formula, symmetry, system, theory, remark, result
α-aluminum oxide, "R-3c, rhombohedral", "tantalum at an interstitial site, total spin moment of 2 μB in the +1 charge state and 1 μB in the 0 charge state", HISS, "such barriers missed their lab check, and real ones can be far lower", Marcus capture barrier (electron capture at charge +1) 0.00 eV
a-HfO2 (6.7 OH/nm²), -, "In atom (bonded to 3 Cl, and to 2 O of the surface) of intact adsorbed InCl3, surface coverage 0.84 nm⁻²", r²SCAN+rVV10, "one small patch, and a learned potential made the glass", shortest bond length In-Cl 2.40 Å; longest bond length In-Cl 2.58 Å; shortest bond length In-O (to the surface) 2.11 Å; longest bond length In-O (to the surface) 2.17 Å; height above the adsorbate-free surface's top heavy atom -0.1 Å
"hydroxylated β-Ga2O3(010), with 5.8 terminal OH and 5.8 bridging OH per nm²", -, "surface O atom (bonded to 2 Ga, and to Ti of the adsorbate; 1.6 Å below the adsorbate-free surface's top heavy atom) beside the adsorbed product of the step O-H* + Ti(NMe2)4 → O-Ti(NMe2)3* + HNMe2, coverage 0.73 per nm²", PBEsol ΔSCF on r²SCAN+rVV10 geometries, "its lab check passed, but had no case like this; the product may have lower forms", "core-level O 1s binding energy (from the vacuum level of the adsorbate-free surface, calibrated to one measured line) 535.08 eV; core-level O 1s binding-energy shift (relative to the substrate's own line) -0.69 eV"
Pca2_1 Hf0.5Zr0.5O2 (011) slab in vacuum (4 cation layers), -, "polar axis: c, ordering: alternate Hf and Zr planes, cell area: 37 Å², adsorbed per face: 3 H2O/cell, positive-to-negative face transfer: 1 H⁺/cell", LDA on r²SCAN+rVV10 geometries, not checked against measurements; some molecules are loosely bound and turn easily; sensitive to the arrangement of H, vacuum level at the polarization's positive face minus that at its negative face 0.16 eV
the aqueous cleavage of the Si-F bond of Si(SiH3)3-F (a cluster model of silicon after a halogen's etch) by water, -, "4 further explicit waters, in pure water, associative path", ωB97M-V/SMD//B3LYP-D4, this method missed its lab check, gas-phase electronic part of the Gibbs energy barrier at 25 °C 62.2 kJ/mol; continuum solvation part of the Gibbs energy barrier at 25 °C -49.7 kJ/mol; zero-point part of the Gibbs energy barrier at 25 °C 6.2 kJ/mol; thermal enthalpy part of the Gibbs energy barrier at 25 °C -3.5 kJ/mol; entropic (-TΔS) part of the Gibbs energy barrier at 25 °C 58.7 kJ/mol
Ga-substituted polar orthorhombic ZrO2 with Ga on 6.25% of cation sites and 1.56% of the O sites vacant to compensate it, -, "film orientation (001), -2% biaxial strain, single quasi-random Zr30Ga2O63 supercell, lowest unconstrained path located for switching 32 formula units", HSE06 on r²SCAN+rVV10 geometries, -, computed band gap (at the transition state) 4.89 eV
sublimation 1/2 Ca2(iPr-guan)4(s) → CaC18H40N6(g), -, "molecular crystal, space group P-1, Z = 2 in the primitive cell, hypothetical structure based on the Sr analogue", r²SCAN-D4//rev-vdW-DF2, the same calculation in rev-vdW-DF2 missed its lab check on differences between like compounds, static sublimation energy (no vibrations) 175.8 kJ/mol; sublimation enthalpy at 298 K (estimated as the static energy minus 2RT) 170.9 kJ/mol
the reaction Mo(acac)3* → Mo(acac)2* + acac* on Mo(110) precovered with 1.1 acac per nm², -, "1.75 nm² cell, acac: acetylacetonate", optB88-vdW//rev-vdW-DF2, "the same calculation in rev-vdW-DF2 missed its lab check on clean surfaces' barriers; the layer rearranges into a higher form than its reference, and a lower one may exist; the barrier may be far too high, as the path may not begin at the reactant's lowest pose; close to its periodic image, so may depend on the cell's size; the search may have missed a lower arrangement of the layer; no saddle, and the path may rise further", energy of the proposed path's top above the adsorbed reactant 0.53 eV
bixbyite yttria, -, "hafnium dopant on an yttrium site, 6-fold O-coordinated Y site, mean distance 2.28 Å, total magnetic moment 1 μB for q = 0 and 0 μB for q = -1, metastable configuration for q = -1", DD-r²SCAN, the host itself traps this carrier about as well, transition level above valence band (0/-1) 6.45 eV; transition level below conduction band (0/-1) 0.36 eV
product-side complex on the gas-phase ligand-exchange pathway from Ti(CH3)I3 + Al(CH3)3 to Ti(CH3)2I2 + Al(CH3)2I, -, singlet state, PW6B95-D3(BJ)//ωB97X-D3(BJ), not checked against measurements, enthalpy at 298 K relative to the separated reactants -53.9 kJ/mol
third transition state in the aqueous cleavage of the Si-N bond of Si(OH)3-NHSi(OH)3 (a cluster model of silicon nitride) by OH⁻ with N(CH3)4⁺, -, "3 further explicit waters, etchant at 1 mol/L, its parts already together, associative path; at this point: Si-N breaks", B3LYP-D4/C-PCM, -, Si-N distance (bond to the leaving group) 2.425 Å; magnitude of the imaginary frequency 161 cm-1
gaseous TeI4, -, name: tellurium tetraiodide, G0W0@ωB97X-D3(BJ)//ωB97X-D3(BJ), -, "binding energy of occupied level 1 (counted from the highest, with levels of like energy grouped) 8.7 eV"
amorphous Ga-Zn oxide (Ga:Zn = 1:1), -, "O atom (bonded to 2 Ga; 2.82 Å from the defect) at interstitial H (charge -1; as H on metal; nearest metals Zn at 1.6 Å, Zn at 1.8 Å, Ga at 3.1 Å, Ga at 3.1 Å and Zn at 3.3 Å)", r2SCAN meta-GGA, "not checked against measurements; a learned potential made the glass; usually not the lowest form at this charge; without the cell's charged background, about 0.2 eV higher per unit of positive charge; with the core hole its sign may differ", initial-state O 1s binding-energy shift (relative to its element's mean in the defect-free film) -0.81 eV; initial-state O 1s binding-energy shift (relative to the same atom without the defect) 0.02 eV
zinc-blende ZnSe, -, "germanium dopant on a zinc site, +2 charge state, 1 × 10²⁰ defects per cm³, excluding phonon scattering by free carriers", r²SCAN + T-matrix and Boltzmann transport, this method missed its lab check on dopants that give free carriers; the change in the bonds probably reaches beyond the atoms calculated, mean phonon-defect scattering rate from the mass change alone (0.5 THz) 0.00023 ns⁻¹; mean phonon-defect scattering rate from the mass change alone (1 THz) 0.0054 ns⁻¹; mean phonon-defect scattering rate from the mass change alone (1.5 THz) 0.062 ns⁻¹; mean phonon-defect scattering rate from the mass change alone (2 THz) 0.49 ns⁻¹; mean phonon-defect scattering rate from the mass change alone (3 THz) 0.64 ns⁻¹
otherwise H-covered Si(111), -, "band of the B-H stretch of BH3 bonded to Si (the higher in wavenumber of 2 such; one mode per cell) at the reacting site after the step B2H6(g) → BH3* + BH3(g) (at two neighbouring top atoms (bare Si and bare Si)), 1.2 nm² cell", rev-vdW-DF2, not checked against measurements; the product may have lower forms, "infrared intensity (per cell, field normal to the surface) 39 km/mol"
pristine Ir(111), -, "ordered monolayer of the alkyne C20H38 (R-C≡CH → RCC* + ½ H2, R = octadecyl), areal density 4.49 nm⁻², 2-molecule supercell", optB88-vdW on rev-vdW-DF2 geometries, not checked against measurements; noisy by about 0.05 eV, work function of the uncoated surface 5.77 eV
A-lanthana, -, "antimony dopant on a lanthanum site, total magnetic moment 1 μB for q = -1 and 0 μB for q = -2, metastable configuration at q = -1", DD-r²SCAN, "one charge is never the lowest (negative U); from an extrapolated curve; such barriers missed their lab check, and real ones can be far lower", classical capture barrier from the configuration-coordinate curves (electron capture at charge -1) 0.27 eV
amorphous GaZnO_x (Ga/Zn = 1/5), -, "Ga atom (bonded to 4 O; 3.88 Å from the defect) at interstitial H (charge -1; as a hydroxyl; nearest metals Zn at 2.3 Å, Zn at 2.5 Å, Zn at 2.8 Å, Zn at 3.0 Å and Zn at 3.4 Å)", LAK on r²SCAN geometries, "such values missed their lab check; a learned potential made the glass; metals trap two of the electrons, and in HSE06 such forms are almost never as stable as charge +1; includes a lasting rearrangement of the glass", quadrupole coupling C_Q of ⁷¹Ga -6.3 MHz
cobalt disilicide, "Fm-3m, cubic", "oxygen at an interstitial site, a further low-energy site, O surrounded by 2 Si and 2 Co, offset 1.33 Å from the closest undisplaced Si position", RPBE on rescaled r²SCAN geometries, not checked against measurements, "relative energy (above r2SCAN's most stable site, which has O next to 2 Si, host Co displaced off the lattice sites; without zero-point energy) 0.04 eV"
interstitial hydrogen close to the interface of o-HfO2(100) with amorphous SiO2, -, "4.0 Å into the orthorhombic HfO2 from interface 2, bonded to 1 O at charge +1, bonded to 3 Hf at charge -2, Fermi level at the VBM of orthorhombic HfO2, against H2 molecules", r2SCAN meta-GGA, one site in one model; not checked against measurements, formation energy (charge +1) -1.89 eV; formation energy (charge -1) 4.03 eV
"CH3CH* → CH2CH* + H* on η2-CuAl(001) (Al/Cu-terminated, axis convention b < c < a)", -, -, optB88-vdW//rev-vdW-DF2, not checked against measurements, reaction energy (each species adsorbed separately) 0.33 eV
bare Cu2O(111), -, "C atom (bonded to H and 2 C; one of 3 alike) of intact adsorbed pyridine, coverage 0.81 per nm²", r²SCAN+rVV10, "another termination may be more stable; the surface is metastable, as it has a lower form; includes a rearrangement of the slab", bond length C-H 1.08 Å; shortest bond length C-C 1.38 Å; longest bond length C-C 1.39 Å; height above the adsorbate-free surface's top heavy atom 3.3 Å
α-cristobalite SiO2(101) surface with 4.9 single silanol groups per nm², -, "O atom (in C9H17N2O3Zr; bonded to O and C; accepting an H bond from O) of the adsorbed product of the step O-Zr(C5H5)(NMe2)2* + O3 → O-Zr(C5H5)(NMe2)(NMeCH2-OOOH)* (earlier: ZrCp(NMe2)3 binds at O-H and loses NMe2 as HNMe2), surface coverage 0.61 nm⁻²", HSE06 ΔSCF on r²SCAN+rVV10 geometries, "not checked against measurements; the product may have lower forms; less sure, as electrons probably drifted into a level that the hole pulls down", core-level O 1s binding-energy shift (relative to O bonded to O in gaseous O3) -2.47 eV
InN, P63mc, "wurtzite structure, in tension along [0001], other stresses relaxed", r2SCAN meta-GGA, -, "lowest phonon frequency (over a small supercell's wavevectors without the translations, negative if imaginary, at 15% tensile strain) 1.84 THz"